Calculations on monoclinic Cs₂Rh₃S₆ (C2/m) with r2SCAN meta-GGA yield a theoretical band-gap energy of 0.00 eV.
Calculations on tetragonal MgHgSn₂P₄ (I-4) (start: r²SCAN) with GW (G₀W₀@r²SCAN) yield a theoretical band-gap energy of 1.38 eV.
Calculations on Ba(N3)Cl (P21/m) with HSE06 hybrid DFT yield a theoretical band-gap energy of 5.41 eV.
With r²SCAN+rVV10, we obtain for rhombohedral CaMgS₂ (R-3m) a theoretical band-gap energy of 3.14 eV.